{"compound": "Au2AgCu2Sn", "space_group": "P-4m2", "method": "GGA-PBEsol", "lowest zone-center optical phonon frequency (negative if imaginary) [cm-1]": 55.51}
{"compound": "LiGaSeS", "space_group": "I2_12_12_1", "system": "-0.75% biaxial strain in the (001) plane", "method": "GGA-PBEsol", "mean atomic volume [A^3/atom]": 21.1}